Computed values

At the RPBE level, atomic N adsorbed on bare Nb(110) (coverage 0.81 per nm²) shows a d_min(N_ads-Nb_surf) of 2.03 Å.